Computed values

The band of the symmetric C-H stretch of CH2 bonded to two C (one mode per cell) at the reacting site after the step N-H* + Ru(EtCp)(dmpd) → N-Ru(EtCp)* + Hdmpd (dmpd = 2,4-dimethylpentadienyl) on β-Si3N4(0001) with NH2 and NH coverages of 6.0 and 6.0 nm⁻² (1.5 nm² cell) was studied in DFT-PBEsol (remark: the product may have lower forms), where its average bond length for the stretching mode equals 1.110 Å.
Within r²SCAN ΔSCF on r²SCAN+rVV10 geometries, a Zr atom (bonded to 4 Cl, and to O of the surface) of intact adsorbed ZrCl4 on α-quartz-type SiO2(10-10) with a vicinal silanol density of 7.6 per nm² (coverage 0.76 per nm²) (remark: its lab check passed, but had no case like this; its calibration, in a metal, may not carry over; less sure for a transition metal in a compound) is found to have a Zr 3d5/2 core-level binding energy (CLBE, from the surface's pre-adsorption vacuum level, aligned to one measured peak) of 188.44 eV.
Within HSE06 on r²SCAN geometries, an O atom (bonded to 4 In; 3.24 Å from the defect) at interstitial H (charge -1; as H on metal; nearest metals In at 1.8 Å, In at 1.9 Å, In at 3.0 Å, In at 3.1 Å and In at 3.1 Å) in a-InGaO (In:Ga = 3:1) (remark: such values missed their lab check; a learned potential made the glass; usually not the lowest form at this charge) is found to have a ¹⁷O quadrupole coupling constant (C_Q) of -1.59 MHz.
A Ti–O defect pair (TiAl–ON) in 2H-aluminum nitride (charge 0, spin 1, about Cs symmetry, nucleus: Al with 3 N at 1.85 to 1.88 Å and 1 O at 1.86 Å, 3.18 Å from the atom with the most spin, mean of 2 alike) was studied in PBEsol on HSE06 geometries, where its ²⁷Al nuclear quadrupole coupling constant (NQCC) equals 9.27 MHz and its spin-up minus spin-down electron count in the atom's Voronoi cell equals 0.011 electrons.
Intact adsorbed TiBr4 on O-covered Ir(111) (0.25 ML, fcc sites, 2×2) (coverage 0.98 per nm²) was studied in r²SCAN on r²SCAN+rVV10 geometries (remark: at best metastable, as a reacted form is lower; a bond of the surface opens), where its work function of the adsorbate-covered surface equals 5.74 eV.
Within DD-PBE0 on HSE06 geometries, a H–Sc defect pair (H_i–Sc_Hf) in HZO [No. 7] (polar orthorhombic phase, Hf and Zr in alternate (001) planes, charge +1, spin 1/2, about C1 symmetry, nucleus: O with 1 Hf at 2.03 Å, 1 Sc at 2.11 Å and 1 Zr at 2.16 Å, 2.65 Å from the atom with the most spin) (remark: the sign means little, as η is near 1) is found to have a ¹⁷O quadrupolar coupling constant CQ of 1.04 MHz.
CH4(ads) → CH3(ads) + H(ads) over CH3-precovered (6.8 per nm²) Co/Si-terminated CoSi(100) (1.17 nm² cell) was studied in rev-vdW-DF2 (remark: this method missed its lab check on clean surfaces' barriers), where its ETS − EIS, with the adsorbed reactant as initial state equals 1.05 eV, its transition-state energy relative to the gas-phase reactant equals 0.87 eV and its change in transition-state energy from the clean surface, with both energies relative to the gas equals 0.41 eV.
H2 adsorbed on Ru(0001) precovered with 2.5 (MeCp) per nm² (1.59 nm² cell) was studied in rev-vdW-DF2 (remark: an adsorbed state may be short-lived), where its shortest H-Ru distance (adsorbate H, surface Ru) equals 1.70 Å and its intramolecular H–H bond length of the adsorbed species equals 0.98 Å.
Within DFT-PBEsol, the band of the Hf-O stretch of O bonded to Hf and two Zn (mixed with the symmetric Zn-O stretch of O bonded to Hf and two Zn; one mode per cell) at the reacting site before the step O-HfCl3* + H2O → O-HfCl2(OH)* + HCl (earlier: HfCl4 binds at O-H and loses Cl as HCl) on amorphous InGaZnO4 with 6.9 OH per nm² (1.2 nm² cell) (remark: one small patch, and a learned potential made the glass; other bonds also changed, which the equation doesn't show) is found to have an average bond length for the stretching mode of 1.934 Å.
Ga on Zr's site next to a vacancy of O in monoclinic ZrO2 [P21/c] (charge 0, spin 1/2, on the O site with 3 Zr at a mean 2.09 Å, about C1 symmetry, nucleus: O with 1 Ga at 1.91 Å and 2 Zr at 2.04 to 2.16 Å, 4.04 Å from the atom with the most spin) was studied in r²SCAN on HSE06 geometries (remark: this charge is never the stable one), where its ¹⁷O quadrupolar coupling constant CQ equals -2.54 MHz and its spin-up minus spin-down electron count in the atom's Voronoi cell equals 0.032 electrons.
Within r²SCAN on HSE06 geometries, a S–Ca defect pair (SO–CaHf) in monoclinic hafnium oxide (charge -1, spin 1/2, on the O site with 3 Hf at a mean 2.08 Å, about C1 symmetry, nucleus: O with 3 Hf at 2.05 to 2.25 Å and 1 S at 2.35 Å, 2.35 Å from the atom with the most spin) (remark: this charge is never the stable one; in a test radical the isotropic part was over 25% off the all-electron value) is found to have an isotropic hyperfine parameter a for ¹⁷O of -66.5 MHz and a ¹⁷O anisotropic HFCC A_aniso (A∥ = A_iso + 2A_aniso) of -44.1 MHz.
Within optB86b-vdW on r²SCAN geometries, Zr diffusing by the vacancy mechanism in cubic Al1 Ir1 [No. 221] (on Al's site, paired with a vacancy of Al) (remark: the same calculation in r2SCAN missed its lab check) is found to have an activation energy for diffusion with a frozen-in vacancy concentration of 2.88 eV.
Within optB86b-vdW on r²SCAN geometries, dissolved W in hexagonal palladium silicide [No. 189] (rich limits set by the pure elements or spontaneous vacancies, ignoring other compounds) (remark: not checked against measurements; a lower, disordered structure isn't counted; this route is in doubt) is found to have an activation energy for interstitial diffusion at equilibrium under Pd-rich conditions, referenced to the most stable site of 3.23 eV and an activation energy for interstitial diffusion at equilibrium under Si-rich conditions, referenced to the most stable site of 3.35 eV.
Within r²SCAN with HSE06 band edges, Na on Sc's site in cubic Sc2O3 [Ia-3] (on the 8a site with 6 O neighbours at a mean 2.12 Å, with the pure elements as reservoirs) (remark: not checked against measurements) is found to have a defect formation enthalpy with the Fermi energy at midgap of 6.06 eV and a stable charge state q at midgap EF of -2 e.
An ordered monolayer of the amine C6H7N (R-NH2 → RNH2*, R = phenyl) on unmodified titanium (0001) (3.85 molecules per nm², 2 per cell) was studied in rev-vdW-DF2 (remark: not checked against measurements; r2SCAN+rVV10's magnetism here may be an artefact; not every molecule is bonded to the surface; a ring has leant over, and binds through its carbons; without spin, though the layer may be magnetic), where its ΔE_rxn per molecule (vs uncoated surface + gas, negative if favourable) equals -2.38 eV and its reaction energy per unit area relative to the uncoated surface and gas-phase molecules (negative = favorable) equals -9.2 eV/nm².
Within LC-ωPBE-D3(BJ)/SMD//B3LYP-D4, aqueous Si–Si bond cleavage in SiH2F-SiH3 (a cluster model of silicon) by H2O with the assistance of H3PO4 (3 further explicit waters, etchant at 1 mol/L, associative path) (remark: this method missed its lab check; in ωB97M-V/SMD it lies below a neighboring minimum, so is no barrier from that side) is found to have a G_rel of the 3rd TS (2 H transfers, T = 25 °C, separated reactants as reference) of 102.0 kJ/mol.
Within r²SCAN+rVV10//rev-vdW-DF2, an adlayer of CH3CH(CH2)CH3 on Al/Ru-terminated RuAl(110) (1.01 nm² cell) (remark: not checked against measurements; a forced packing, past saturation; the slab's lower magnetic state isn't used) is found to have an average formation energy per adsorbed species at 5.9 per square nanometre, relative to CH4 and H2 in the gas phase of 3.02 eV, an average formation energy per adsorbed species at 6.9 per square nanometre, relative to CH4 and H2 in the gas phase of 3.95 eV and an average formation energy per adsorbed species at 7.9 per square nanometre, relative to CH4 and H2 in the gas phase of 5.04 eV.
the reaction CH3* → CH2* + H* on Al/Sc-terminated Al3Sc(111) with 8.6 CH3 per nm² preadsorbed (1.16 nm² cell) was studied in harmonic transition-state theory on rev-vdW-DF2 (remark: this method missed its lab check on clean surfaces' barriers), where its decadic logarithm of the forward rate coefficient in s⁻¹ at 200 °C equals 2.7, its decadic logarithm of the forward rate coefficient in s⁻¹ at 300 °C equals 4.5, its decadic logarithm of the forward rate coefficient in s⁻¹ at 400 °C equals 5.8 and its log10 of the site-normalized backward rate constant in s⁻¹ at unit coverages, 300 °C equals 2.7.
Within DD-PBE0 on HSE06 geometries, Ru on the Ti site (RuTi) in rutile (titanium dioxide) (charge +1, spin 3/2, about D2h symmetry) is found to have a total spin population on the O atoms of 0.95 electrons, a total spin population on the Ru atoms of 1.98 electrons and a total spin population on the Ti atoms of 0.07 electrons.
interstitial H at the coincidence interface of C54 TiSi2(001) with Si-terminated 3C-SiC(111) (one solute atom per 0.59 nm², matched at 3:7 surface cells, rotated by 10.7°, SiC strained by 1.6% and 1%, with a the shortest axis and c the longest) was studied in DFT (r2SCAN) (remark: this method missed its lab check; an idealized interface, with no sites tried inside the SiC), where its Rice-Wang embrittlement energy per solute atom, signed negative for embrittlers and positive for cohesion enhancers, solute ending up on the TiSi2 fracture surface equals -0.62 eV and its change in Griffith work of interfacial separation due to the solute, per unit area, solute on the TiSi2 free surface after cleavage equals -0.17 J/m^2.
a single Bi atom adsorbed at a close-packed step of Al(100) was studied in transition-state theory on r²SCAN+rVV10 (remark: this method missed its lab check on barriers), where its per-path rate constant for adatom hopping on the terrace at 25 °C equals 15 s⁻¹, its per-path rate constant for adatom hopping on the terrace at 100 °C equals 2400 s⁻¹, its per-path rate constant for adatom hopping on the terrace at 250 °C equals 770000 s⁻¹ and its per-path rate constant for adatom hopping on the terrace at 400 °C equals 1.9e+07 s⁻¹.
gaseous CoCl2(py) (name: dichloro(pyridine)cobalt) was studied in G0W0@ωB97X-D3(BJ)//ωB97X-D3(BJ) (remark: not checked against measurements), where its electron binding energy of occupied level 25, numbered downward from the highest with degenerate levels taken together equals 15.0 eV, its electron binding energy of occupied level 26, numbered downward from the highest with degenerate levels taken together equals 15.1 eV, its electron binding energy of occupied level 27, numbered downward from the highest with degenerate levels taken together equals 15.6 eV, its electron binding energy of occupied level 28, numbered downward from the highest with degenerate levels taken together equals 15.8 eV, its electron binding energy of occupied level 29, numbered downward from the highest with degenerate levels taken together equals 16.0 eV and its electron binding energy of occupied level 30, numbered downward from the highest with degenerate levels taken together equals 17.2 eV.
Within rev-vdW-DF2, the reaction RhF6* + H* → RhF5* + HF* on Si-terminated MnP-type RhSi(011) (axes b < a < c) precovered with 12.6 H per nm² (1.58 nm² cell) (remark: this method missed its lab check on clean surfaces' barriers; the layer rearranges into a higher form than its reference, and a lower one may exist; only an estimate, as no saddle converged; the clean surface's value is doubtful) is found to have a change in transition-state energy from the clean surface, with both energies relative to the gas of 1.56 eV.
An In atom (bonded to 4 O; 2.78 Å from the defect) at interstitial H (charge -1; as H on metal; nearest metals Zn at 1.6 Å, Ga at 1.8 Å, In at 2.8 Å, In at 3.1 Å and In at 3.3 Å) in amorphous oxide with a metal composition of In:Ga:Zn = 2:1:2 was studied in LAK on r²SCAN geometries (remark: such values missed their lab check, which had only other elements; a learned potential made the glass; usually not the lowest form at this charge), where its ¹¹⁵In quadrupolar coupling constant C_Q equals 184 MHz.
the scission by aqueous OH⁻ of the Sn–N bond in a SnF3-NHSn(OH)3 cluster modeling the oxidized surface of tin nitride (3 further explicit waters, etchant at 1 mol/L, hydrolysis) was studied in r²SCAN-D4/SMD//B3LYP-D4 (remark: this method missed its lab check; includes the metal's uptake of water; the metal may hold too few waters; forms with a further bridge, which can be much lower, were left out), where its complexation free energy at 25 °C (reactant complex minus separated reactants) equals -265.4 kJ/mol and its product-complex free energy at 25 °C, referenced to the free reactants equals -259.8 kJ/mol.
the addition channel of the gas-phase MoO2Cl2 + N2H4 reaction leading to MoO(NH2NH)(OH)Cl2 was studied in ωB97X-D3(BJ), where its d(H–N) of the broken bond in the product equals 3.75 Å.
Within HSE06 (partly with r²SCAN force constants) + T-matrix and Boltzmann transport, Fe on Si's site in 3C-SiC [F-43m] (charge +2, 2 unpaired electrons, no free-carrier scattering, 1e20 defects/cm³) (remark: the same calculation in r2SCAN missed its lab check on dopants that give free carriers; the defect's scattering is probably a little low; leaves out scattering by the defect's spin or reorientation; from a small supercell, whose images affect the defect strongly) is found to have a ⟨τph-def⁻¹⟩ at 2 THz of 0.24 ns⁻¹, a ⟨τph-def⁻¹⟩ at 3 THz of 1.4 ns⁻¹, a ⟨τph-def⁻¹⟩ at 4 THz of 5.9 ns⁻¹, a ⟨τph-def⁻¹⟩ at 6 THz of 180 ns⁻¹, a ⟨τph-def⁻¹⟩ at 8 THz of 120 ns⁻¹ and a ⟨τph-def⁻¹⟩ at 12 THz of 94 ns⁻¹.
A C atom (in C2H6Al; bonded to 3 H and Al; one of 2 alike) of the adsorbed product of the step O-H* + AlMe3 → O-AlMe2* + CH4 on Si0.5Ge0.5(100), with OH on each dimer's Si and H on its Ge, on alternate sides of the row (coverage 0.82 per nm²) was studied in PBEsol ΔSCF on r²SCAN+rVV10 geometries (remark: its lab check passed, but had no case like this; one random arrangement of the alloy; the product may have lower forms), where its C 1s core-level binding energy (CLBE, from the surface's pre-adsorption vacuum level, aligned to one measured peak) equals 288.66 eV.
Within ωB97M-V//r²SCAN+rVV10, the reaction Ca* + ZrCl4(g) → [1 Zr in Ca's place, with 2 Cl adsorbed]* + CaCl2(g) at a top Ca atom (originally bonded to 5 O) on clean CaO(100) (1.37 nm² cell) (remark: not checked against measurements) is found to have a reaction energy ΔE of the surface conversion of -2.60 eV.
The reaction As-As + HF → As-F + H-As of one molecule with one As-As bond in As2Se3 with an amorphous structure (at one 2.46 Å bond picked as typical, with the attacked As bonded to 2 Se and 1 As, and the leaving As to 2 Se and 1 As at angles of 88° and 105° to the bond) was studied in r²SCAN on r²SCAN+rVV10 geometries (remark: not checked against measurements; a learned potential made the glass), where its relative energy ΔE of the reactant complex (free gas + empty glass = 0) equals -0.30 eV.
Within DFT (r2SCAN), an O atom (bonded to 2 Ga and 1 Zn; 3.21 Å from the defect) at an O vacancy (charge 0; the missing O was bonded to 3 Ga; nearest metals Ga at 1.3 Å, Ga at 1.8 Å, Ga at 2.9 Å, Zn at 3.4 Å and Ga at 3.5 Å) in a-GaZnO (Ga:Zn = 2:1) (remark: such values missed their lab check; a learned potential made the glass; includes a lasting rearrangement of the glass) is found to have a ¹⁷O quadrupole coupling constant (C_Q) of 5.69 MHz and a quadrupole asymmetry parameter η of 0.76.
Within DD-r²SCAN, Au on the Al site (AuAl) in α-alumina [No. 167] (net spin 1 μB at charge -1 and 0 μB at charge -2) (remark: such values missed their lab check) is found to have a photon energy of vertical emission on electron capture at charge -1, if radiative of 3.12 eV, a vertical optical ionization energy, electron to the conduction band, initial charge state -2 of 6.58 eV, a vertical photoluminescence energy for hole capture at charge -2 of 3.57 eV and an E_abs for hole photoemission to the valence band from q = -1 (vertical) of 7.03 eV.